DFT results

HSE predicts that Ca on the Ga site complexed with Ca on the Ga site (CaGa–CaGa) in wurtzite GaN in P63mc (charge -1, spin 1/2, about Cs symmetry, nucleus: Ga with 4 N at 1.91 to 1.94 Å, 1.91 Å from the atom with the most spin, mean of 2 alike) (remark: the isotropic part lacks core polarization) has a smallest-magnitude principal value of the ⁶⁹Ga hyperfine tensor of -95.6 MHz, a middle principal value of A(⁶⁹Ga) by magnitude of -97.4 MHz and a ⁶⁹Ga principal hyperfine coupling constant (largest in magnitude) of -101 MHz.